## Pd6AlSn in P4/mmm
r²SCAN results
Fermi-level density of states g(EF) in the presence of SOC: 0.65 per eV per atom

## Rb2KAlCl6 in Fm-3m
r2SCAN+rVV10 shifted to the HSE06 gap results
static refractive index n(0): 1.63
ε∞: 2.67
n at 589 nm: 1.65
Abbe number: 51
absorption threshold for vertical transitions at α = 1 μm⁻¹: 6.71 eV
calculated absorption onset relative to the band gap: 0.51 eV

## Mg2Rh5ZnSi2 in P4/mbm
r²SCAN results
rhodium 4d occupation number per atom: 8.6
EF-referenced center of mass of the occupied Rh 4d partial DOS: -2.80 eV
zinc 3d occupation number per atom: 10
EF-referenced center of mass of the occupied Zn 3d partial DOS: -7.13 eV
silicon 3p occupation number per atom: 2.8
EF-referenced center of mass of the occupied Si 3p partial DOS: -4.76 eV

## Y2Al3Sn in Pmm2
r²SCAN results
worst-axis resistivity scaling figure of merit ρ0 × λ: 28.9 ×10⁻¹⁶ Ω m²

## Zr4CSb2P in P-3m1
r²SCAN results
average Zr Bader charge: 1.62 e
average C Bader charge: -2.18 e
average Sb Bader charge: -1.22 e
average P Bader charge: -1.86 e

## TlMgNpBr6 in P-31c
r2SCAN+U results
average Tl Bader charge: 0.75 e
average Mg Bader charge: 1.72 e
average Np Bader charge: 2.01 e
average Br Bader charge: -0.75 e

## Ca2SnGeN4 in Pmn21
r²SCAN results
E(VB) − E(VB−1): 0.00 eV

## ScAg6Zn8 in R-3
r²SCAN results
width of the hyperbolic region: 0.00 eV
mean imaginary part of the interband dielectric function from 800 to 2500 nm: 63

## Co5Pt7 in Cm
r²SCAN results
magnetic moment per atom: 1.05 Bohr magnetons per atom

## Au2AgSb in Pmc21
r²SCAN results
worst-axis resistivity scaling figure of merit ρ0 × λ: 13.6 ×10⁻¹⁶ Ω m²

## Rb3LaV2O8 in P21/m
r²SCAN results
density-of-states mass of conduction electrons: 12 m_e
effective conduction band density of states (300 K): 1.1e+21 cm⁻³
energy difference between the first and second conduction bands: 0.00 eV
effective mass (holes): 14 m_e
DOS effective mass m*_DOS (holes): 16 m_e
effective valence band density of states (300 K): 1.5e+21 cm⁻³

## Li4Np3TiS8 in R-3m
r²SCAN results
magnetic moment per atom: 0.81 Bohr magnetons per atom